Calculated properties

compound & symmetry & system & method & remark & IP (HSE06) [eV] & EA (HSE06) [eV] \\
\hline
Mg2AsN3 & Cmc21 & (110) surface plane & HSE06, as a correction to r²SCAN & - & 6.43 & 2.32 \\
GdGaO3 & Pnma & (100) surface & HSE06, as a correction to r²SCAN & about 0.7 eV less on a face of like energy & 7.69 & 1.97 \\